First-principles data

compound	symmetry	method	remark	CBM effective mass [m0]
MgZn3Se2Te2	#38	DFT-PBEsol	-	0.10
MgAlNS	#123	TASK	-	0.20
barium gallium oxide (Ba3Ga2O6)	#139	DFT-r2SCAN	-	0.39
scandium aluminum silver selenide (Sc2Al3AgSe8)	#44	DFT-PBEsol	doubtful: the gap is so narrow that the bands may be inverted	0.15
Cs2HgGeCl6	Fm-3m	HSE12	-	0.25
lithium zinc bismuth fluoride (LiZnBiF6)	#143	DFT-PBEsol	-	0.74
CsSbSTe	#160	GAM	-	0.18
lead metatantalate (PbTa2O6)	#12	DFT-PBEsol	-	0.95
Cu2Al2S3Te	C2	DFT-r2SCAN	-	0.27
yttrium scandium aluminum nitride (YScAl2N4)	#99	TM	doubtful: the gap is so narrow that the bands may be inverted	0.22
LiBSe2	#122	SOGGA11	-	0.37
Pb3ZnS3Se	#156	DFT (LDA)	-	0.45
strontium calcium aluminum oxide (SrCaAl4O8)	#216	MGGAC	-	0.37
calcium titanium sulfide (Ca6TiS8)	#225	DFT-r2SCAN	doubtful	1.63
Al4InP4Sb	I-4	DFT-r2SCAN	doubtful	0.34
CsLiGeF6	#149	DFT-PBEsol	-	0.67
HfSiGe2O8	Cmmm	DFT (LDA)	-	0.36
Li-Sr-Bi compound LiSrBi	#129	DFT-PBEsol	doubtful	0.14
beryllium cadmium zinc telluride (Be2CdZn2Te5)	#119	DFT-HSE06	-	0.20
magnesium cadmium zinc sulfide (MgCdZn2S4)	#82	r2SCAN+D3(BJ)	-	0.21
Cu2Al2SSe3	#5	DFT (LDA)	-	0.15
RbCN	#59	AK13	-	1.83
In4PAs3	#156	DFT-r2SCAN	-	0.03
Al5N2As3	I-4m2	r2SCAN-L	doubtful	0.37